SnGe3Si10 (space group R3m), +1% isotropic strain within the (0001) plane
functional: r2SCAN
mean atomic volume: 21.9 Å3/atom

ordered InAs0.5Sb0.5 (space group P4/nmm), initialized in the P4/nmm phase
functional: TPSS
remark: doubtful
electronic density of states near the Fermi level (within about 0.2 eV): 0.342 states/eV per atom

HfTa3Nb2Ru6 (space group P4mm)
functional: SevenNet-l3i5 (machine-learned potential)
lowest Γ-point phonon frequency excluding acoustic modes (imaginary reported as negative): -47.91 cm-1

zinc metasilicate (space group R3c)
functional: PBEsol
E_form: -2.18 eV atom⁻¹
observed: ZnSiO3 (phase not stated): formation enthalpy = -294.6 kcal/mol (298 K)

SrLaFe2O5 (space group P4/mmm)
functional: HSE06
calculated band-gap energy: 0.00 eV

MoRuIrO6 (space group P-3m1), P-3m1 order with 0% unlike pairs
functional: optPBE-vdW
remark: doubtful: it includes the strain energy of another functional's geometry
E_form: -1.16 eV atom⁻¹

Mo5Al2 (space group R-3m)
functional: PBEsol
crystallographic density D_x: 8.340 g/cm3
average nearest-neighbor distance: 2.611 Å
unit cell dimension a: 4.417 Å
unit-cell parameter c: 18.87 Å
mean radius of the first coordination shell around the molybdenum site: 2.831 Å

C14H22Cl2Cu2N4O2 (space group P-1), at 6 GPa
functional: HSE06+D3(BJ)
remark: doubtful: the cell isn't fully relaxed
calculated direct band gap: 1.455 eV